| Crystal | Space group | System | Method | Remark | Ionization energy [eV] | experiment |
|---|---|---|---|---|---|---|
| cerussite (PbCO3) | Pnma | (0 1 0) slab, d_slab = 10.3 Å | GGA-PBEsol | - | 6.80 | - |
| CdO | - | (110) film, about 9 Å thick, with Mg for the outermost Cd | HSE06@PBE | - | 6.52 | - |
| Sn3S5Se | R3 | sheet, 3 layers | rSCAN | doubtful | 7.02 | - |
| rhombohedral ordered Cs0.5Rb0.5H | R-3m | (11-20) slab, d_slab = 10.7 Å | revTPSS | - | 3.16 | - |
| rhombohedral ordered Ba0.5Ca0.5F2 | R-3m | (11-20) slab, d_slab = 6.3 Å | GGA-PBE | - | 6.23 | - |
| wurtzite SiC | - | (10-10) slab, 8.0 Å layer with hydrogen surface passivation | r²SCAN | - | 5.16 | - |
| PbSe | - | (001) slab, thickness ≈ 9 Å | WC | - | 4.43 | - |
| layered hexagonal AlN | - | (10-10) slab, d_slab = 17.2 Å | MS2 | - | 4.62 | AlN (P63mc): ionisation energy = 9.5 eV (air-exposed epitaxial film, unchanged after sputter and anneal, synchrotron ARUPS) |
| ordered Sn0.5Si0.25Ge0.25Se2 | - | 2D sheet | HSE06@PBE | - | 6.19 | - |
| orthorhombic SnGeSi | Imm2 | (1 0 0) slab, 8.2 Å layer with hydrogen surface passivation | r²SCAN | - | 4.62 | - |
| Al2NP | P3m1 | (11-20) surface, 8.7 Å film | r2SCAN+rVV10 | - | 5.23 | - |
| BP | - | neutral B-on-P antisite in a sheet, 32-atom cell | optB86b-vdW | - | 5.46 | - |
| zinc-blende CdS | F-43m | (110) surface, 12.4 Å film | PW91 | - | 6.02 | CdS (phase not stated): ionisation energy = 6.7 eV (single crystal, (110) face, 1x1 surface) |
| WTe2 | - | 2D sheet | GGA-PBEsol | - | 4.75 | - |
| orthorhombic Ge2N2O | Cmc2_1 | (1 1 0) slab, d_slab = 19.7 Å | LDA | - | 6.73 | - |
| orthorhombic ordered Sn0.5Ge0.5O2 | Cmmm | (0 1 0) slab, d_slab = 13.1 Å | LDA | - | 7.76 | - |
| SiSn | R-3m | (0001) surface, 20.6 Å film, hydrogen-capped | GGA-PBEsol | - | 4.49 | - |
| Bi3SbTe6 | Pm | sheet, 2 layers | HSE06@PBE | - | 5.16 | - |
| rhombohedral ordered In0.5Ga0.5S | R3m | 2D sheet, number of layers: 3 | PBE+D3(BJ) | doubtful | 6.26 | - |
| ordered In0.5Ga0.5Se | - | Pb on the In site in a sheet, site fraction 1/8 | r²SCAN | doubtful | 4.94 | - |
| wurtzite ZnTe | P6_3mc | (11-20) slab, d_slab = 4.4 Å | HSE06@PBE | - | 6.16 | ZnTe (phase not stated): ionisation energy = 5.76 eV (photothreshold) |
| orthorhombic TiMgN2 | Pnma | (0 0 1) slab, d_slab = 7.1 Å | r²SCAN | - | 4.53 | - |
| cubic K2SiF6 | Fm-3m | (1 1 0) slab, d_slab = 11.4 Å | r²SCAN | - | 8.75 | - |
| tetragonal SnPbO2 | P4mm | 2D sheet, number of layers: 2 | LDA | doubtful | 5.66 | - |